Within HSE, Er on Mo's site in 3R-MoS2 in R3m (remark: the carriers may be the host's own; not checked against measurements; 4f levels left out) is found to have a (2-/-) double acceptor level above the valence band of 0.64 eV and a (2-/-) double acceptor level below the conduction band of 0.66 eV.
A carbon dopant on a silicon site paired with a carbon dopant on a silicon site (CSi–CSi) in beta-silicon nitride in No. 176 (net magnetization 0 μB (q = -2), 1 μB (q = -3), metastable geometry for q = -2) was studied in HSE (remark: it has rearranged away from the named sites; one charge is never the lowest (negative U)), where its (3-/2-) triple acceptor level above the valence band equals 3.33 eV and its (3-/2-) triple acceptor level below the conduction band equals 2.44 eV.
an excess W atom in non-crystalline GeSe (averaged over the lowest-energy site in each cell) was studied in r2SCAN+rVV10 on r2SCAN geometries (remark: not checked against measurements; a learned potential made the glass; inside a band), where its (5+/6+) transition level above the valence band equals -0.34 eV, its (4+/5+) transition level above the valence band equals -0.31 eV and its (3+/4+) transition level above the valence band equals -0.23 eV.
Within DD-RSH-CAM, a hafnium dopant on a magnesium site (HfMg) in MgZnSe₂ in No. 115 (chemically ordered alloy) (remark: spin-orbit coupling matters here, and is left out; less sure for a partly filled d or f shell) is found to have a (+/2+) double donor level above the valence band of 2.31 eV and a (+/2+) double donor level below the conduction band of 1.44 eV.
Within HSE, zinc at an interstitial site (Znᵢ) in zircon (ZrSiO₄) (remark: a lower state may be missing; the host's gap may be too narrow; this method missed its lab check) is found to have a (+/2+) double donor level above the valence band of 5.08 eV, a (+/2+) double donor level below the conduction band of 1.38 eV, a (0/+) donor level above the valence band of 5.37 eV and a (0/+) donor level below the conduction band of 1.09 eV.
Substitutional aluminum paired with substitutional gold (AlSi–AuSi) in silicon (Si) (lowest-energy structure taken separately for each charge) was studied in r²SCAN (remark: the spin is unsure), where its (-/0) acceptor level above the valence band equals 0.44 eV, its d(ET − EV)/dp, 0/-1 level equals -4 meV/GPa and its pressure derivative of the (0/-1) level depth below the conduction-band minimum equals -14 meV/GPa.
Cu on Al's site in rhombohedral LaAlO3 in R-3c (net spin 2 μB at charge 0 and 1 μB at charge -1) was studied in HSE, where its (-/0) acceptor level above the valence band equals 1.93 eV and its (-/0) acceptor level below the conduction band equals 3.54 eV.
F on O's site next to Mg on Si's site in alpha-quartz SiO2 in P3221 (net spin 0 μB at charge +1 and 1 μB at charge 0) was studied in DD-r2SCAN (remark: it has rearranged away from the named sites), where its (0/+) donor level above the valence band equals 2.46 eV and its (0/+) donor level below the conduction band equals 8.12 eV.
A tungsten dopant on a hafnium site paired with hydrogen at an interstitial site (W_Hf–Hᵢ) in HZO (HfZrO₄) in No. 7 (net magnetization 2 μB (q = +1), 1 μB (q = 0), metastable geometry for q = +1) was studied in DD-r2SCAN, where its (0/+) donor level above the valence band equals 4.13 eV and its (0/+) donor level below the conduction band equals 2.20 eV.
Within HSE, a silicon antisite on the carbon site paired with oxygen at an interstitial site (Si_C–Oᵢ) in 4H-silicon carbide (h configuration on the C sublattice, M(q = +2) = 0 μ_B, M(q = +1) = 1 μ_B, with the q = +1 state metastable) (remark: one charge is never the lowest (negative U)) is found to have a (+/2+) double donor level above the valence band of 1.73 eV and a (+/2+) double donor level below the conduction band of 1.41 eV.
Within DD-RSH-CAM, Pt on Al's site in zinc-blende AlP in F-43m (remark: spin-orbit coupling matters here, and is left out; less sure for a partly filled d or f shell; a charge may not be stable) is found to have a (+/2+) double donor level above the valence band of 0.10 eV, a (+/2+) double donor level below the conduction band of 2.39 eV, a (2-/-) double acceptor level above the valence band of 2.26 eV and a (2-/-) double acceptor level below the conduction band of 0.23 eV.
Within r²SCAN, Zn on Ga's site next to a vacancy of Ga in wurtzite GaN in P63mc (net spin 2 μB at charge -2 and 1 μB at charge -3, in a metastable form at charge -3) (remark: the pair isn't bound at some charges; this method missed its lab check) is found to have a (3-/2-) triple acceptor level above the valence band of 1.73 eV and a (3-/2-) triple acceptor level below the conduction band of 0.64 eV.
Within HSE, a carbon dopant on an aluminum site (CAl) in luzonite Ga₃AlAs₄ (chemically ordered alloy) (remark: a charge may not be stable; this method missed its lab check) is found to have a (0/+) donor level above the valence band of 1.31 eV, a (0/+) donor level below the conduction band of 0.36 eV, a (-/0) acceptor level above the valence band of 1.33 eV and a (-/0) acceptor level below the conduction band of 0.34 eV.
Within DD-RSH-CAM, a tantalum dopant on a silicon site (TaSi) in silicon carbodiimide nitride (Si₂CN₄) in No. 41 (remark: spin-orbit coupling matters here, and is left out; less sure for a partly filled d or f shell; a charge may not be stable; the carriers may be the host's own; this method missed its lab check) is found to have a (4-/3-) transition level above the valence band of 7.33 eV and a (4-/3-) transition level below the conduction band of 0.13 eV.
Within r2SCAN with HSE06 band edges, a bromine dopant on an oxygen site (BrO) in wurtzite beryllium oxide (remark: a charge may not be stable; the host's gap may be too narrow; the carriers probably lie mostly on the host's atoms; this method missed its lab check) is found to have a (0/+) donor level above the valence band of 8.38 eV, a (0/+) donor level below the conduction band of 1.19 eV, a (-/0) acceptor level above the valence band of 8.47 eV and a (-/0) acceptor level below the conduction band of 1.09 eV.
Within r2SCAN with HSE06 band edges, a rhenium dopant on a calcium site (ReCa) in calcium fluoride (CaF₂) in No. 225 (remark: spin-orbit coupling matters here, and is left out; less sure for a partly filled d or f shell; the host's gap may be too narrow) is found to have a (2-/-) double acceptor level above the valence band of 7.53 eV and a (2-/-) double acceptor level below the conduction band of 1.92 eV.
A selenium dopant on a fluorine site (SeF) in rutile magnesium fluoride in No. 136 was studied in HSE (remark: the host's gap may be too narrow; not checked against measurements), where its (-/0) acceptor level above the valence band equals 5.84 eV and its (-/0) acceptor level below the conduction band equals 3.63 eV.
Within DD-r2SCAN, a carbon dopant on an oxygen site paired with a tungsten dopant on a hafnium site (CO–WHf) in m-hafnium oxide (lowest-energy structure taken separately for each charge) (remark: its two charges lie on unlike sites or axes; not checked against measurements) is found to have a (2-/-) double acceptor level above the valence band of 5.45 eV, a d(ET − EV)/dp, -1/-2 level of 19 meV/GPa and a pressure derivative of the (-1/-2) level depth below the conduction-band minimum of -11 meV/GPa.
Within r2SCAN+rVV10 with HSE06 band edges, arsenic at an interstitial site (Asᵢ) in Mg₃CdTe₄ in No. 215 (chemically ordered alloy) (remark: a lower state may be missing; the guest may have taken a host atom's site; spin-orbit coupling matters here, and is left out; an unsure finite-size correction; the host's gap may be too narrow) is found to have a (+/3+) transition level above the valence band of 0.45 eV and a (+/3+) transition level below the conduction band of 2.30 eV.
A carbon dopant on a zinc site (CZn) in MgZn₃Se₄ in No. 215 (chemically ordered alloy) was studied in DD-RSH-CAM, where its (+/2+) double donor level above the valence band equals 1.32 eV, its (+/2+) double donor level below the conduction band equals 2.05 eV, its (3-/-) transition level above the valence band equals 3.07 eV and its (3-/-) transition level below the conduction band equals 0.30 eV.
A palladium dopant on an aluminum site (PdAl) in aluminum nitride (AlN) (total spin moment of 1 μB in the +2 charge state and 2 μB in the +1 charge state) was studied in HSE, where its (+/2+) double donor level above the valence band equals 0.20 eV and its (+/2+) double donor level below the conduction band equals 5.39 eV.
C on Te's site beside a vacancy of Te in the same plane in free-standing monolayer 2H-MoTe2 was studied in rev-vdW-DF2 (remark: such values missed their lab check), where its (0/+) donor level above the valence band equals -0.20 eV, its (0/+) donor level below the conduction band equals 1.31 eV, its charge-state transition energy E(+1/0) on the absolute vacuum scale equals -5.28 eV, its (-/0) acceptor level above the valence band equals 0.78 eV, its (-/0) acceptor level below the conduction band equals 0.32 eV and its charge-state transition energy E(0/-1) on the absolute vacuum scale equals -4.30 eV.
an extra Co atom in amorphous GeO2 (mean over cells' lowest sites) was studied in r²SCAN (remark: not checked against measurements; a learned potential made the glass; inside a band), where its (2+/3+) triple donor level above the valence band equals -0.38 eV.
Within HISS, a nitrogen dopant on an oxygen site (NO) in anatase (titanium dioxide) (net magnetization 1 μB (q = +4), 2 μB (q = +3), metastable geometry for q = +4) (remark: it has rearranged away from the named sites; one charge is never the lowest (negative U); this method missed its lab check) is found to have a (3+/4+) transition level above the valence band of 2.83 eV and a (3+/4+) transition level below the conduction band of 1.63 eV.